First-principles data

formula, system, method, remark, result
"SiBOxNy glass (Si:B = 72:28, O:N = 49:51)", -, r²SCAN+rVV10, a learned potential made the glass, electronic dielectric constant 3.04; static dielectric constant 5.78
Hf0.84Nb0.16O2.08 glass, -, r²SCAN+rVV10, a learned potential made the glass, Cahill-Pohl minimum thermal conductivity at 300 K 0.92 W/(m K); Cahill-Pohl minimum thermal conductivity at high temperature 1.0 W/(m K); longitudinal speed of sound 4.82 km/s; transverse speed of sound 2.53 km/s
amorphous Hf65Ti35 oxide, -, r²SCAN+rVV10, a learned potential made the glass, electronic dielectric constant 4.81; static dielectric constant 22.8
Si0.59Ca0.18P0.17Al0.06O1.875 glass, -, r²SCAN+rVV10, a learned potential made the glass, harmonic heat capacity (500 K) 0.942 J/(g K); harmonic heat capacity (600 K) 1.00 J/(g K)
amorphous Si52Sr35Al13 oxide, -, r²SCAN+rVV10, a learned potential made the glass; this method failed its lab check; its conductivities tend to be low, Allen-Feldman thermal conductivity (100 K) 0.368 W/(m K); Allen-Feldman thermal conductivity (150 K) 0.474 W/(m K); Allen-Feldman thermal conductivity (200 K) 0.545 W/(m K); Allen-Feldman thermal conductivity (250 K) 0.596 W/(m K); Allen-Feldman thermal conductivity (400 K) 0.688 W/(m K); Allen-Feldman thermal conductivity (500 K) 0.722 W/(m K)
glassy In₁₈.₆Si₉.₅Sn₈.₄O₆₃.₆, -, r²SCAN+rVV10, a learned potential made the glass; this method failed its lab check; its conductivities tend to be low, Allen-Feldman thermal conductivity (100 K) 0.372 W/(m K); Allen-Feldman thermal conductivity (150 K) 0.482 W/(m K); Allen-Feldman thermal conductivity (200 K) 0.555 W/(m K); Allen-Feldman thermal conductivity (250 K) 0.606 W/(m K); Allen-Feldman thermal conductivity (400 K) 0.686 W/(m K); Allen-Feldman thermal conductivity (500 K) 0.712 W/(m K)
"C–H glass (58 at.% C and 42 at.% H, ρ = 1.477 g/cm³)", -, r²SCAN+rVV10, a learned potential made the glass, harmonic heat capacity (500 K) 1.75 J/(g K); harmonic heat capacity (600 K) 1.99 J/(g K)
O0.6364Zr0.1818Al0.1818 glass, "electrons trapped by the film itself, mean value for the sites sampled", HSE06, this method failed its lab check; a learned potential made the glass, transition level above valence band (0/-1) 4.69 eV; transition level below conduction band (0/-1) 0.58 eV; transition level above valence band (-1/-2) 4.89 eV; transition level below conduction band (-1/-2) 0.38 eV; transition level above valence band (0/-2) 4.79 eV; transition level below conduction band (0/-2) 0.48 eV